DFT results

| crystal | case | functional | remark | quadrupole coupling C_Q of ¹⁷O [MHz] |
|---|---|---|---|---|
| non-crystalline In–Ga–Zn oxide with [In]:[Ga]:[Zn] = 1:1:4 | O atom (bonded to 1 In, 1 Ga and 2 Zn; 3.28 Å from the defect) at an O vacancy (charge 0; the missing O was bonded to 1 In, 1 Ga and 1 Zn; nearest metals Ga at 1.4 Å, Zn at 1.5 Å, In at 2.8 Å, Ga at 3.3 Å and Zn at 3.5 Å) | HSE06 on r2SCAN geometries | such values missed their lab check; a learned potential made the glass | -3.60 |